According to LDA, the (10-10) Hf2As surface (P-62m, hexagonal) (d_slab = 12.5 Å) has a density of states within about 0.2 eV of the Fermi energy of 0.715 states/eV per atom.
At the PBEsol level, the neutral Ge self-interstitial (Ge_{i}) in ZrGe2Si3N8 (Cc, monoclinic) (supercell of 28 atoms) shows a calculated largest E_g near the Fermi energy of 1.897 eV and a calculated energy gap between occupied and unoccupied states of 0.482 eV.
According to PBEsol+DMFT, Ti3VO8 (Immm) has a max. long-lived d moment (PM state) of 0.938 μ_B and a largest instantaneous d-shell moment m_inst of 1.534 μ_B.
According to r2SCAN+D3(BJ)-ATM, the (001) Ta10W surface (C2/m, monoclinic) (d_slab = 12.3 Å) has a density of states within about 0.2 eV of the Fermi energy of 1.192 states/eV per atom.
At the PBEsol level, a (311)-oriented film of NiSi2 (around 15 Å in thickness) shows an E_vac − E_F of 4.94 eV.
When YB4 (P4/mbm) is measured, the band gap is 0 eV (tetragonal, a metal, no gap). At the LDA level, YB4 (P4/mbm, tetragonal) shows a calculated E_g of 0.00 eV.
At the HSE06 level, Sc9Bi3CN2 (P-3m1, trigonal) shows an average volume per atom of 18.2 Å³ per atom.
At the r2SCAN level, the (010) ordered Cd0.25Zn0.75S surface (Pmn21, orthorhombic) (d_slab = 13.4 Å) shows a specific surface energy of 0.58 J/m^2.
At the mBEEF level, the (110) Sc4Zr5 surface (I4/mmm, tetragonal) (d_slab = 20.2 Å) shows an E_vac − E_F of 3.02 eV.
At the PBEsol level, Y3Ag3Al7Ge (P1, triclinic) (distant pair) (remark: doubtful: the reference from which the result counts may be unsound) shows an energy of the pair relative to the two isolated defects of 0.107 eV.
At the MS-PBEl level, the (010) YB2C surface (Pbam, orthorhombic) (d_slab = 6.8 Å) shows an E_vac − E_F of 3.11 eV.
At the r2SCAN+D3(BJ) level, a Sb atom occupying a Ta lattice site (SbTa) (next to 3 S and 3 Se) in Ta2Mo2S5Se3 (P3m1, trigonal) (1 out of 6) shows an a-axis length of 3.323 Å, a c-axis lattice parameter of 25.07 Å, an average bond length at the dopant site (6 nearest neighbors) of 2.689 Å and a lattice volume change on a per-atom basis of 1.807 %.